formula & symmetry & system & functional & H$_{2}$O adsorption energy (r2SCAN) [eV] & NH$_{3}$ adsorption energy (r2SCAN) [eV] & r2SCAN adsorption energy difference (H$_{2}$O minus NH$_{3}$) [eV] \\
\hline
tetragonal ReCo$_{8}$ & I4/mmm & (301) slab, slab: large & r²SCAN & -0.68 & -1.21 & 0.53 \\